Computed values

Compound, Case, Theory, Remark, Result
reaction Ir(CH₂CHCH₂)(CO)₃* + O* → Ir(CH₂CHCH)(CO)₃* + OH* on Ir(111) precovered with 7.4 O per nm², 1.61 nm² cell, harmonic transition-state theory on rev-vdW-DF2, "this method missed its lab check on clean surfaces' barriers; a ligand is bound by another atom than usual; an adsorbed state may be short-lived; the barrier may be far too high, as the path may not begin at the reactant's lowest pose; may be too fast, as any rise to the separated fragments isn't counted", "log10 of the forward rate constant in s⁻¹ (200 °C, per site at unit coverages) -2.9; log10 of the forward rate constant in s⁻¹ (300 °C, per site at unit coverages) 0.0; log10 of the forward rate constant in s⁻¹ (400 °C, per site at unit coverages) 2.1"
reaction Al(N(CH3)2)(acac)* → Al(N(CH3)2)* + acac* on Al-terminated NiAl(100), acac: acetylacetonate, harmonic transition-state theory on RPBE//rev-vdW-DF2, -, "log10 of the forward rate constant in s⁻¹ (200 °C) 6.5; log10 of the forward rate constant in s⁻¹ (300 °C) 7.8; log10 of the forward rate constant in s⁻¹ (400 °C) 8.8; log10 of the backward rate constant in s⁻¹ (300 °C, per site at unit coverages) 10.4"
reaction Rh(C2H4)2(Cp)* → Rh(C2H4)2* + (Cp)* on Rh(211) precovered with 7.3 CO per nm², 1.78 nm² cell, harmonic transition-state theory on RPBE//rev-vdW-DF2, "an adsorbate's ring lies on the surface, and has nearly left its metal; an adsorbed state may be short-lived; only an estimate, as no saddle converged; may be too fast, as any rise to the separated fragments isn't counted; the reactant is unbound in this method, so this means little", log10 of the forward rate constant in s⁻¹ (200 °C) 12.9; log10 of the forward rate constant in s⁻¹ (300 °C) 12.9; log10 of the forward rate constant in s⁻¹ (400 °C) 13.0
breakdown of RuH(PF₃)₃ already adsorbed on Al/Ru-terminated RuAl(110) into RuH(PF₃)₂* and PF₃*, -, harmonic transition-state theory on rev-vdW-DF2, this method missed its lab check on barriers; an earlier saddle may be higher, "log10 of the forward rate constant in s⁻¹ (200 °C) 9.3; log10 of the forward rate constant in s⁻¹ (300 °C) 9.8; log10 of the forward rate constant in s⁻¹ (400 °C) 10.2; log10 of the backward rate constant in s⁻¹ (300 °C, per site at unit coverages) 5.1"
reaction Ru(CH2CHCH2)2(cod)* → Ru(CH2CHCH2)(CH2CHCH)(cod)* + H* on Ru(0001) precovered with 10.1 H per nm², "1.59 nm² cell, cod: 1,5-cyclooctadiene", harmonic transition-state theory on optB88-vdW//rev-vdW-DF2, "the same calculation in rev-vdW-DF2 missed its lab check on clean surfaces' barriers; the search may have missed a lower arrangement of the layer; the barrier may be too low, as DFT didn't follow the whole path; may be too fast, as any rise to the separated fragments isn't counted", log10 of the forward rate constant in s⁻¹ (200 °C) 9.4; log10 of the forward rate constant in s⁻¹ (300 °C) 9.9; log10 of the forward rate constant in s⁻¹ (400 °C) 10.2
dissociation of adsorbed CuI into Cu and I on the Al-terminated (001) surface of θ-CuAl₂ at a precoverage of 15.7 Al adatoms per nm², 1.46 nm² cell, harmonic transition-state theory on optB88-vdW//rev-vdW-DF2, the same calculation in rev-vdW-DF2 missed its lab check on clean surfaces' barriers; the surface itself rearranges; it may split as it lands, log10 of the forward rate constant in s⁻¹ (200 °C) 12.0; log10 of the forward rate constant in s⁻¹ (300 °C) 12.0; log10 of the forward rate constant in s⁻¹ (400 °C) 12.0
"H abstraction from adsorbed Mo((CH₃)₃CN)2(N(CH₃)₂)2, giving Mo(CH₃C(CH₂)(CH₃)N)((CH₃)₃CN)(N(CH₃)₂)2* and H*, on Mo(321) at a CH₃ precoverage of 5.4 nm⁻²", 1.67 nm² cell, harmonic transition-state theory on rev-vdW-DF2, "this method missed its lab check on clean surfaces' barriers; the layer rearranges into a higher form than its reference, and a lower one may exist; an adsorbed state may be short-lived; the search may have missed a lower arrangement of the layer; may be too fast, as any rise to the separated fragments isn't counted", log10 of the forward rate constant in s⁻¹ (200 °C) 8.8; log10 of the forward rate constant in s⁻¹ (300 °C) 9.5; log10 of the forward rate constant in s⁻¹ (400 °C) 10.0